Calculated properties

r2SCAN+U gives tetragonal Ba₂CoTaO₆ (I4/mmm, No. 139) an average volume per atom of 13.3 Å^3/atom.
hybrid DFT (HSE06) gives tetragonal calcium cyanamide (I4/mcm, No. 140) a calculated minimum direct band gap of 4.40 eV.
r2SCAN+rVV10 gives monoclinic Fr₄TlIBr₄ (Cm, No. 8) a net spin moment of 0.00 μB/atom.
DFT (PBE) gives MoPt2Si3 (Pmc21) a ρ_calc of 10.55 g/cc, an energy above the lowest-energy combination of other phases of -12 meV per atom, a cohesive energy per atom of 5.81 eV per atom and a DOS at the Fermi level of 0.20 per eV per atom.
hybrid DFT (HSE06) gives monoclinic Ba₂LaNbO₆ (P2₁/c, No. 14) a net spin moment of 0.00 μB/atom.
r2SCAN+U+rVV10 gives tetragonal LiFe₂Cl₅ (I4₁/amd, No. 141) a ρ_calc of 2.54 g/cc and an energy above the lowest-energy combination of other phases of 119 meV per atom.
a test of r2SCAN's magnetic order (no splitting calculated) predicts that rhombohedral KCrSe₂ (R3̄m, No. 166) has an average altermagnetic spin splitting (HSE06) of 0.000 eV.
r2SCAN+D4 gives rhombohedral zinc molybdate (R3̄, No. 148) a ρ_calc of 4.58 g/cc and an energy above the lowest-energy combination of other phases of 94 meV per atom. In the lab, ZnMoO4 (P-1) shows a density of 4.34 g/cm³.
DFT (r2SCAN) gives cubic GdPt₃ (Pm3̄m, No. 221) a largest local moment of 7.01 μB, a net magnetization of 0.00 T, an abs(P(EF)) of 0.0 % and an energy change from FM to the most stable non-FM ordering of -5 meV per magnetic atom.
DFT (PBE) predicts that monoclinic Ni₃P₄ (P2₁/c, No. 14) has a net spin moment of 0.00 μB/atom.
PBEsol+U+V (U and V by linear response) gives orthorhombic potassium ferrite (P2₁2₁2₁, No. 19) (element: Fe) a highest PBEsol+U+V on-site magnetic moment of 3.58 μB.
r2SCAN+U predicts that monoclinic strontium molybdate(IV) (P2₁/m, No. 11) has a ρ_calc of 5.99 g/cc and an energy above the lowest-energy combination of other phases of -40 meV per atom. When SrMoO3 (cubic perovskite, Pm-3m) is measured, the density is 6.127 g/cm³ (theoretical density).
DFT (r2SCAN) predicts that orthorhombic Sc₇Os₂Te₂ (Imm2, No. 44) (no spin) has an E_form of -0.72 eV per atom.
HSEsol gives glaserite-type rubidium lutetium double phosphate an E_form of -2.74 eV per atom.
DFT (r2SCAN) predicts that tetragonal Mn₂Al₂Si (P4/nmm, No. 129) has an E_form of -0.28 eV per atom.
DFT (r2SCAN) predicts that hexagonal lithium fluoride (P6̄m2, No. 187) has a ρ_calc of 2.60 g/cc and a cohesive energy per atom of 4.26 eV per atom. In experiments on LiF (Fm-3m), the cohesive energy is 854.33 kJ/mol (298.15 K, atomisation enthalpy at 298 K). In experiments on LiF (cubic, Fm-3m), the density is 2.64 g/cm³ (298 K).